- Ti2NiB2 in Cmmm, #65: DFT (r2SCAN) lowest optical phonon at the zone centre (negative if imaginary) 209.3 cm⁻¹
- LiGaTe2 (lithium gallium ditelluride) in P3m1, #156: DFT (PBEsol) formation energy -0.42 eV/atom